DFT results

With r2SCAN on HSE06 geometries, we obtain for the scandium-fluorine pair (ScHf–FO) in o-hafnia [#29] (charge -1, spin 1/2, on the O site with 3 Hf at a mean 2.10 Å, about C1 symmetry, nucleus: Hf with 7 O at 2.05 to 2.23 Å, 3.41 Å from the atom with the most spin) (remark: this charge is never the stable one; the electron may be partly the host's own) a N↑ − N↓ in the atom's Voronoi cell of 0.022 electrons.

Calculations on the vacancy-scandium pair (VC–ScSi) in 4H-silicon carbide [#186] (4H polytype, charge 0, spin 1/2, on the hexagonal site of C and the quasi-cubic site of Si, about Cs symmetry, nucleus: Si with 3 C at 1.86 to 1.88 Å, with the most spin) with r2SCAN on HSE06 geometries yield a N↑ − N↓ in the atom's Voronoi cell of 0.328 electrons.

With PBEsol on HSE06 geometries, we obtain for the cobalt-zinc pair (Co(i)–Zn(Si)) in c-silicon (charge 0, spin 1/2, about Cs symmetry, nucleus: Si with 3 Si at 2.33 to 2.35 Å, 1 Co at 2.59 Å and 1 Zn at 2.60 Å, 2.59 Å from the atom with the most spin) (remark: the ground state is unsure; may be spin-contaminated) a N↑ − N↓ in the atom's Voronoi cell of -0.054 electrons.